DFT results

| compound | method | remark | log10 of the bimolecular rate constant in cm³/(molecule·s) at 100 °C (high-pressure limit) | log10 of the bimolecular rate constant in cm³/(molecule·s) at 200 °C (high-pressure limit) | log10 of the bimolecular rate constant in cm³/(molecule·s) at 300 °C (high-pressure limit) | log10 of the bimolecular rate constant in cm³/(molecule·s) at 400 °C (high-pressure limit) |
|---|---|---|---|---|---|---|
| gas-phase abstraction pathway from HfF₄ + CH₃ to HfF₃ + CH₃F | transition-state theory with Eckart tunneling on PBE0-D3(BJ)//ωB97X-D3(BJ) | not checked against measurements; strong spin-orbit coupling is left out | -39.2 | -33.4 | -29.6 | -26.9 |
| protolytic elimination of C₂H₆ from Ga(C₂H₅)₃ + HCOOH to form Ga(C₂H₅)₂(HCOO) in the gas phase | transition-state theory with Eckart tunneling on ωB97M-V//ωB97X-D3(BJ) | this method missed its lab check on rates; overstated, as the saddle lies below the reactants | -11.4 | -12.2 | -12.7 | -12.9 |